Calculated properties

Task: estimate the r2SCAN+rVV10 result for Zr_La in Ba2LaO6Ta in R-3 (1 out of 4) (remark: doubtful).
Answer: total magnetization of the cell 0.333 Bohr magnetons and largest atomic spin magnetic moment 0.062 Bohr magnetons

Task: estimate the GGA-PBEsol result for Li substituting for In in In2Si2O7 in C2/m (1 in 6).
Answer: total magnetization of the cell 2 Bohr magnetons and largest atomic spin magnetic moment 0.256 Bohr magnetons

Task: estimate the r2SCAN+rVV10 result for Sn_P (site 8 of 8) in gamma-MnP4 (1 out of 32).
Answer: total magnetization of the cell 0.968 Bohr magnetons and largest atomic spin magnetic moment 1.410 Bohr magnetons

Task: estimate the GGA-PBEsol result for Va_Ti⁰ (site 3 of 3) in ordered MgHf0.5Ti1.5O5 in Cm (48-atom supercell).
Answer: total magnetization of the cell 0.000 Bohr magnetons and largest atomic spin magnetic moment 0.553 Bohr magnetons

Task: estimate the r2SCAN+rVV10 result for Va_S⁰ (site 3 of 3) in ordered W0.5Mo0.5S1.5Te0.5 in R3m (24-atom supercell).
Answer: total magnetization of the cell 0.000 Bohr magnetons and largest atomic spin magnetic moment 0.000 Bohr magnetons

Task: estimate the r2SCANh result for Sr_La in double perovskite La2MgO6Zr (1 out of 8).
Answer: total magnetization of the cell 1 Bohr magnetons

Q: What does r²SCAN give for H_O in rock-salt BaO (1 out of 16) (remark: doubtful)?
A: The total magnetization of the cell is 0.000 Bohr magnetons and the largest atomic spin magnetic moment is 0.000 Bohr magnetons.

Q: What does WC give for Cd_Tl (next to 3 F and 3 O) in F3O3TeTl3 in R3 (1 out of 9)?
A: The total magnetization of the cell is 0.998 Bohr magnetons and the largest atomic spin magnetic moment is 0.170 Bohr magnetons.